Calculated properties

At the r2SCAN+U level, CoP₂O₇ (space group #4) (element: Li) shows a mean binding energy of lithium atoms occupying interstitial voids of 5.65 eV atom⁻¹, an average Li intercalation voltage of 5.65 V, a ΔV/V_0 on Li insertion of 10.4 %, an energy of the Li-filled structure relative to competing phases of 6 meV per atom and an average Li insertion potential of 5.65 V.
At the r2SCAN level, CuInF₆ (space group #149) shows a mean binding energy of lithium atoms occupying interstitial voids of 5.36 eV atom⁻¹, a ΔV/V_0 on Li insertion of 6.6 %, an average Li intercalation voltage of 5.36 V, an energy of the Li-filled structure relative to competing phases of 15 meV per atom and an average Li insertion potential of 5.36 V.
At the r2SCAN+U level, MnF₃ (space group #20) (element: Li) shows a mean binding energy of lithium atoms occupying interstitial voids of 4.49 eV atom⁻¹, an average Li intercalation voltage of 4.49 V, a ΔV/V_0 on Li insertion of 8.8 %, an energy of the Li-filled structure relative to competing phases of 10 meV per atom and an average Li insertion potential of 4.49 V.
At the r2SCAN level, VSbO₅ (space group #15) (element: Li) shows a mean binding energy of lithium atoms occupying interstitial voids of 3.00 eV atom⁻¹, an average Li intercalation voltage of 3.00 V, a ΔV/V_0 on Li insertion of -15.1 %, an incorporated Li content x (atoms/f.u.) of 1 and an energy of the Li-filled structure relative to competing phases of 49 meV per atom.